Computed values

## cubic Mo3Si [Pm-3n, #223], Ar interstitial (Ar_i), Ar at its preferred site, with 3 Mo and 2 Si in its coordination shell
r2SCAN meta-GGA results
shortest Ar-Mo interatomic distance: 2.23 Å
shortest Ar-Si interatomic distance: 2.51 Å
Ar offset from the nearest ideal Mo position: 1.73 Å